Simulation summary

low-density a-InGaZnO4 (ρ = 4.75 g/cm³), 96 O atoms, defect-free, quenched sample 7 / r²SCAN (remark: not checked against measurements; a learned potential made the glass) / mean initial-state O 1s binding-energy shift (of the 8 bonded to 2 Ga and 1 Zn, relative to the mean of all) 0.22 eV / mean initial-state O 1s binding-energy shift (of the 3 bonded to 3 Ga, relative to the mean of all) 0.47 eV / mean initial-state O 1s binding-energy shift (of the 4 bonded to 1 Ga and 2 Zn, relative to the mean of all) -0.36 eV / mean initial-state O 1s binding-energy shift (of the 12 bonded to 2 In and 1 Ga, relative to the mean of all) -0.17 eV / mean initial-state O 1s binding-energy shift (of the 7 bonded to 2 In, 1 Ga and 1 Zn, relative to the mean of all) 0.16 eV / mean initial-state O 1s binding-energy shift (of the 9 bonded to 2 In and 1 Zn, relative to the mean of all) -0.29 eV
a-InZnO (In:Zn = 5:1), 11 non-hydroxyl O atoms (those within 4 Å of the defect) at interstitial H (charge -1; as a hydroxyl; nearest metals In at 2.6 Å, In at 2.7 Å, In at 2.8 Å, In at 2.9 Å and In at 2.9 Å) / r²SCAN (remark: not checked against measurements; a learned potential made the glass; it may ionize in a larger cell; metals trap two of the electrons, and in HSE06 such forms are almost never as stable as charge +1; includes a lasting rearrangement of the glass; without the cell's charged background, about 0.2 eV higher per unit of positive charge) / mean initial-state O 1s binding-energy shift (relative to the same atoms without the defect) -0.06 eV
amorphous Ga2O3, 13 non-hydroxyl O atoms (those within 4 Å of the defect) at interstitial H (charge +1; as a hydroxyl; nearest metals Ga at 2.5 Å, Ga at 2.6 Å, Ga at 2.6 Å, Ga at 3.2 Å and Ga at 3.3 Å) / r²SCAN (remark: not checked against measurements; a learned potential made the glass; without the cell's charged background, about 0.2 eV higher per unit of positive charge) / mean initial-state O 1s binding-energy shift (relative to the same atoms without the defect) 0.05 eV
a-In–Ga–Zn–O with cation ratio In:Ga:Zn = 1:3:2, 13 O atoms (those within 4 Å of the defect) at interstitial H (charge -1; as H on metal; nearest metals Zn at 1.6 Å, Ga at 1.8 Å, Zn at 2.8 Å, Zn at 2.9 Å and Ga at 2.9 Å) / r²SCAN (remark: not checked against measurements; a learned potential made the glass; usually not the lowest form at this charge; without the cell's charged background, about 0.2 eV higher per unit of positive charge) / mean initial-state O 1s binding-energy shift (relative to the same atoms without the defect) -0.14 eV
a-In–Ga–Zn–O with cation ratio In:Ga:Zn = 1:1:2, 13 O atoms (those within 4 Å of the defect) at interstitial H (charge -1; as H on metal; nearest metals Zn at 1.7 Å, Zn at 1.7 Å, Ga at 2.5 Å, Zn at 3.0 Å and Ga at 3.2 Å) / r²SCAN (remark: not checked against measurements; a learned potential made the glass; usually not the lowest form at this charge; without the cell's charged background, about 0.2 eV higher per unit of positive charge) / mean initial-state O 1s binding-energy shift (relative to the same atoms without the defect) -0.19 eV
a-In–Ga–Zn–O with cation ratio In:Ga:Zn = 1:3:6, 11 O atoms (those within 4 Å of the defect) at an O vacancy (charge 0; the missing O was bonded to 2 Ga and 2 Zn; nearest metals Ga at 1.4 Å, Ga at 1.6 Å, Zn at 2.1 Å, Zn at 2.5 Å and Zn at 3.3 Å) / r²SCAN (remark: not checked against measurements; a learned potential made the glass) / mean initial-state O 1s binding-energy shift (relative to the same atoms without the defect) -0.09 eV
a-In–Ga–Zn–O with cation ratio In:Ga:Zn = 2:1:1, 12 O atoms (those within 4 Å of the defect) at an O vacancy (charge 0; the missing O was bonded to 2 In and 2 Zn; nearest metals Zn at 1.6 Å, In at 1.9 Å, In at 2.2 Å, Zn at 2.4 Å and In at 3.5 Å) / r²SCAN (remark: not checked against measurements; a learned potential made the glass) / mean initial-state O 1s binding-energy shift (relative to the same atoms without the defect) 0.20 eV
a-In–Ga–Zn–O with cation ratio In:Ga:Zn = 2:2:1, 13 non-hydroxyl O atoms (those within 4 Å of the defect) at interstitial H (charge +1; as a hydroxyl; nearest metals Ga at 2.3 Å, Ga at 2.5 Å, Zn at 2.6 Å, In at 2.7 Å and Zn at 3.2 Å) / r²SCAN (remark: not checked against measurements; a learned potential made the glass; without the cell's charged background, about 0.2 eV higher per unit of positive charge) / mean initial-state O 1s binding-energy shift (relative to the same atoms without the defect) 0.14 eV
amorphous In2O3 (a-In2O3), 11 non-hydroxyl O atoms (those within 4 Å of the defect) at interstitial H (charge +1; as a hydroxyl; nearest metals In at 2.6 Å, In at 2.7 Å, In at 2.8 Å, In at 2.9 Å and In at 3.1 Å) / r²SCAN (remark: not checked against measurements; a learned potential made the glass; without the cell's charged background, about 0.2 eV higher per unit of positive charge) / mean initial-state O 1s binding-energy shift (relative to the same atoms without the defect) 0.17 eV
amorphous In-Ga-Zn oxide (In:Ga:Zn = 3:1:1), 12 O atoms (those within 4 Å of the defect) at an O vacancy (charge +2; the missing O was bonded to 2 In and 1 Ga; nearest metals Ga at 1.9 Å, In at 2.2 Å, In at 2.2 Å, In at 3.4 Å and In at 3.8 Å) / r²SCAN (remark: not checked against measurements; a learned potential made the glass; includes a lasting rearrangement of the glass; without the cell's charged background, about 0.2 eV higher per unit of positive charge) / mean initial-state O 1s binding-energy shift (relative to the same atoms without the defect) 0.19 eV
orthorhombic Hf0.5Zr0.5O2 between TiN(111) electrodes with 5.6 more O per nm², model's 15 O atoms bonded to three Ti and two Hf in the orthorhombic Hf0.5Zr0.5O2 in a stack / PBEsol on r²SCAN geometries (remark: atoms' shifts narrowly missed their lab check; one small model of the interface; the oxide has a head-to-head domain wall; the shift's zero is unsure by a few tenths of an eV) / mean initial-state O 1s binding-energy shift (relative to the mean line 3 to 5.5 Å from the metal in the orthorhombic Hf0.5Zr0.5O2) 0.47 eV / lowest initial-state O 1s binding-energy shift (relative to the mean line 3 to 5.5 Å from the metal in the orthorhombic Hf0.5Zr0.5O2) 0.31 eV / highest initial-state O 1s binding-energy shift (relative to the mean line 3 to 5.5 Å from the metal in the orthorhombic Hf0.5Zr0.5O2) 0.64 eV
amorphous In-Ga-Zn oxide (In:Ga:Zn = 3:1:2), 17 non-hydroxyl O atoms (those within 4 Å of the defect) at an O vacancy holding two H (charge +2; as one H on metal and a hydroxyl; the missing O was bonded to 2 In and 1 Ga; nearest metals In at 2.1 Å, In at 2.4 Å, Ga at 2.4 Å, Ga at 3.2 Å and Zn at 3.5 Å) / r²SCAN (remark: not checked against measurements; a learned potential made the glass; without the cell's charged background, about 0.2 eV higher per unit of positive charge) / mean initial-state O 1s binding-energy shift (relative to the same atoms without the defect) 0.15 eV
a-InGaO (In:Ga = 3:1), 12 O atoms (those within 4 Å of the defect) at an O vacancy (charge +2; the missing O was bonded to 2 In and 1 Ga; nearest metals In at 2.1 Å, Ga at 2.4 Å, In at 2.8 Å, In at 3.1 Å and In at 3.5 Å) / r²SCAN (remark: not checked against measurements; a learned potential made the glass; includes a lasting rearrangement of the glass; without the cell's charged background, about 0.2 eV higher per unit of positive charge) / mean initial-state O 1s binding-energy shift (relative to the same atoms without the defect) 0.04 eV
amorphous In-Ga oxide (In:Ga = 1:1), 16 O atoms (those within 4 Å of the defect) at an O vacancy holding one H (charge -1; as H on metal; the missing O was bonded to 3 In; nearest metals In at 1.7 Å, In at 1.9 Å, In at 2.4 Å, Ga at 3.4 Å and In at 3.4 Å) / r²SCAN (remark: not checked against measurements; a learned potential made the glass; metals trap two of the electrons, and in HSE06 such forms are almost never as stable as charge +1; without the cell's charged background, about 0.2 eV higher per unit of positive charge) / mean initial-state O 1s binding-energy shift (relative to the same atoms without the defect) -0.05 eV
Al2O3 film on the Si(001) substrate, model's 4 O atoms bonded to two Si in the amorphous Al2O3 in a stack / PBEsol on HSE06 geometries (remark: atoms' shifts narrowly missed their lab check; one small model of the interface) / mean initial-state O 1s binding-energy shift (relative to the mean line inside the amorphous Al2O3) 0.46 eV / lowest initial-state O 1s binding-energy shift (relative to the mean line inside the amorphous Al2O3) 0.29 eV / highest initial-state O 1s binding-energy shift (relative to the mean line inside the amorphous Al2O3) 0.59 eV
a-In–Ga–Zn–O with cation ratio In:Ga:Zn = 5:1:3, 12 non-hydroxyl O atoms (those within 4 Å of the defect) at interstitial H (charge +1; as a hydroxyl; nearest metals In at 2.5 Å, In at 2.7 Å, Zn at 2.8 Å, In at 2.9 Å and In at 3.0 Å) / r²SCAN (remark: not checked against measurements; a learned potential made the glass; without the cell's charged background, about 0.2 eV higher per unit of positive charge) / mean initial-state O 1s binding-energy shift (relative to the same atoms without the defect) 0.05 eV
a-In–Ga–Zn–O with cation ratio In:Ga:Zn = 2:3:1, 12 O atoms (those within 4 Å of the defect) at an O vacancy (charge +2; the missing O was bonded to 2 In, 1 Ga and 1 Zn; nearest metals Ga at 1.7 Å, Zn at 2.1 Å, In at 2.4 Å, In at 2.5 Å and In at 3.5 Å) / r²SCAN (remark: not checked against measurements; a learned potential made the glass; includes a lasting rearrangement of the glass; without the cell's charged background, about 0.2 eV higher per unit of positive charge) / mean initial-state O 1s binding-energy shift (relative to the same atoms without the defect) 0.10 eV
a-In–Ga–Zn–O with cation ratio In:Ga:Zn = 4:2:3, 13 O atoms (those within 4 Å of the defect) at an O vacancy holding one H (charge +1; as H on metal; the missing O was bonded to 3 In and 1 Zn; nearest metals In at 2.1 Å, In at 2.3 Å, Zn at 2.3 Å, In at 2.4 Å and Zn at 3.2 Å) / r²SCAN (remark: not checked against measurements; a learned potential made the glass; without the cell's charged background, about 0.2 eV higher per unit of positive charge) / mean initial-state O 1s binding-energy shift (relative to the same atoms without the defect) 0.18 eV
a-GaZnO (Ga:Zn = 1:2), 14 O atoms (those within 4 Å of the defect) at an O vacancy (charge 0; the missing O was bonded to 1 Ga and 2 Zn; nearest metals Ga at 1.5 Å, Zn at 1.6 Å, Zn at 2.0 Å, Ga at 3.1 Å and Zn at 3.6 Å) / r²SCAN (remark: not checked against measurements; a learned potential made the glass) / mean initial-state O 1s binding-energy shift (relative to the same atoms without the defect) 0.00 eV
a-In–Ga–Zn–O with cation ratio In:Ga:Zn = 10:1:1, 12 O atoms (those within 4 Å of the defect) at an O vacancy holding one H (charge +1; as H on metal; the missing O was bonded to 4 In; nearest metals In at 2.2 Å, In at 2.2 Å, In at 2.5 Å, In at 3.1 Å and Zn at 3.4 Å) / r²SCAN (remark: not checked against measurements; a learned potential made the glass; without the cell's charged background, about 0.2 eV higher per unit of positive charge) / mean initial-state O 1s binding-energy shift (relative to the same atoms without the defect) 0.11 eV